First-principles data

PET-OMat-S (machine-learned potential) run on V₆MoFe (P4/mmm, No. 123) finished: lowest optical phonon at the zone centre (negative if imaginary) = 151.6 cm⁻¹
HSE run on ScYSe₃ (P2₁/m, No. 11) finished: lowest optical phonon at the zone centre (negative if imaginary) = 44.91 cm⁻¹
GGA-PBEsol run on IrCu₄Al₅ (C2/m, No. 12) finished: lowest optical phonon at the zone centre (negative if imaginary) = 90.24 cm⁻¹
PET-OMAD-S (machine-learned potential) run on half-Heusler HfPtPb (F-43m) finished: lowest optical phonon at the zone centre (negative if imaginary) = 130.9 cm⁻¹
GGA-PBEsol run on Sr₃Cd₂P₄ (C2/m, No. 12) finished: lowest optical phonon at the zone centre (negative if imaginary) = 79.47 cm⁻¹
MEAM (force field) run on Fe₇Co₃ (P3m1, No. 156) finished: lowest optical phonon at the zone centre (negative if imaginary) = 37.29 cm⁻¹
r²SCAN run on Sn₄PbSiN₂ (P2/m, No. 10) finished: lowest optical phonon at the zone centre (negative if imaginary) = -259.5 cm⁻¹
SevenNet-0 (machine-learned potential) run on Cu₂CdSiS₂Te₂ (C2, No. 5) finished: lowest optical phonon at the zone centre (negative if imaginary) = 45.59 cm⁻¹
MACE-MPA-0 (machine-learned potential) run on Pb3Se4 (Pbam) finished: lowest optical phonon at the zone centre (negative if imaginary) = 12.55 cm⁻¹
PBEsol+U+D3(BJ) run on YSc₂ZnN (P4/mmm, No. 123) finished: lowest optical phonon at the zone centre (negative if imaginary) = 106.9 cm⁻¹
PET-OMAD-S (machine-learned potential) run on Cd₄SiGe₃N₈ (P-4, No. 81) finished: lowest optical phonon at the zone centre (negative if imaginary) = 87.47 cm⁻¹
r²SCAN run on beta-USi₂ (P6/mmm, No. 191), biaxially strained by +3% in the (10-10) plane, cell otherwise fixed (remark: doubtful: the cell isn't fully relaxed) finished: lowest optical phonon at the zone centre (negative if imaginary) = 154.5 cm⁻¹
PET-OMat-S+D3(BJ) (machine-learned potential) run on C₂H₁₂F₆N₆Ti (C2/m, No. 12) finished: lowest optical phonon at the zone centre (negative if imaginary) = 55.78 cm⁻¹
MACE-MPA-0 (machine-learned potential) run on LaY2Al3O9 (Cm) finished: lowest optical phonon at the zone centre (negative if imaginary) = -146.3 cm⁻¹
MACE-MPA-0 (machine-learned potential) run on Mg₄La₂NdCu₄ (Immm, No. 71) (remark: doubtful: it relaxed to a cell whose proportions differ from the given one's by over 8%) finished: lowest optical phonon at the zone centre (negative if imaginary) = 54.50 cm⁻¹
r²SCAN run on HfAu₄Cd (C2/m, No. 12) finished: lowest optical phonon at the zone centre (negative if imaginary) = 66.69 cm⁻¹
GGA-PBEsol run on Sr₃Nb₂TiO₉ (P-3m1, No. 164) finished: lowest optical phonon at the zone centre (negative if imaginary) = 90.49 cm⁻¹
SevenNet-l3i5 (machine-learned potential) run on CoPt₃ (Pmmn, No. 59) finished: lowest optical phonon at the zone centre (negative if imaginary) = 70.43 cm⁻¹
MACE-MPA-0 (machine-learned potential) run on Co₃Ru₂Cu₂ (C2/m, No. 12) finished: lowest optical phonon at the zone centre (negative if imaginary) = 92.27 cm⁻¹
DFT-LDA run on MgAuSb (F-43m, No. 216) finished: lowest optical phonon at the zone centre (negative if imaginary) = 128.9 cm⁻¹
PET-OMat-S (machine-learned potential) run on Mn₂Au₄Ni₃ (C2/m, No. 12) finished: lowest optical phonon at the zone centre (negative if imaginary) = 59.00 cm⁻¹
GGA-PBEsol run on UIr₂Ge₂ (I4/mmm, No. 139), +1% (001) biaxial strain (remark: not the ground state) finished: lowest optical phonon at the zone centre (negative if imaginary) = 89.10 cm⁻¹
PET-OMAD-S+D3(BJ) (machine-learned potential) run on SiH₈ (I-4m2, No. 119), under 2 GPa pressure finished: lowest optical phonon at the zone centre (negative if imaginary) = -36.96 cm⁻¹
MACE-MPA-0 (machine-learned potential) run on Ni7Ga (I4/mmm) finished: lowest optical phonon at the zone centre (negative if imaginary) = 133.4 cm⁻¹
GFN1-xTB (tight binding) run on MoW₆ (C2/m, No. 12) finished: lowest optical phonon at the zone centre (negative if imaginary) = 81.10 cm⁻¹
MACE-MPA-0 (machine-learned potential) run on La₂AsBi (P4/mmm, No. 123) finished: lowest optical phonon at the zone centre (negative if imaginary) = 52.85 cm⁻¹
MACE-MPA-0 (machine-learned potential) run on Cs₂NaTa₃O₉ (P-3m1, No. 164) finished: lowest optical phonon at the zone centre (negative if imaginary) = -189.1 cm⁻¹
r2SCAN+D3(BJ) run on C24H12 (P21/c), at 2 GPa finished: lowest optical phonon at the zone centre (negative if imaginary) = 50.84 cm⁻¹
SevenNet-l3i5 (machine-learned potential) run on Cu₅AuAgIn₅ (Cm, No. 8) finished: lowest optical phonon at the zone centre (negative if imaginary) = 28.65 cm⁻¹
SevenNet-l3i5 (machine-learned potential) run on Na2Li2RhO4 (C2/m) finished: lowest optical phonon at the zone centre (negative if imaginary) = 157.6 cm⁻¹
rVV10 run on C₄H₆O₂S₂ (P-1, No. 2) finished: lowest optical phonon at the zone centre (negative if imaginary) = 54.08 cm⁻¹
EAM (force field) run on AlCo₂Cu₄ (P1, No. 1) finished: lowest optical phonon at the zone centre (negative if imaginary) = 121.2 cm⁻¹